{"compound": "Li3LaAs2", "space_group": "No. 164", "method": "DFT (r2SCAN)", "formation energy [eV/atom]": -1.18}